| Crystal | Symmetry | Method | Remark | Formation energy [eV per atom] |
|---|---|---|---|---|
| W3SiC | Cmcm | rVV10 | doubtful: it includes the strain energy of another functional's geometry | 0.10 |
| Cu2AuTe6 | P-31m | PET-OMat-S (machine-learned potential) | - | -0.03 |